Calculated properties

- (210) Lu₂CdSe₄ surface (Pnma, no. 62): r2SCAN+rVV10 surface energy 0.8 J/m²
- (011̄5) Zr₂W₃Re surface (R3̄m, no. 166): DFT-r2SCAN surface energy 3.2 J/m²